[r²SCAN] La12MgIn3 [No. 123]: resistivity times mean free path along worst axis = 25.3 ×10⁻¹⁶ Ω m², spin polarisation of current = -2 %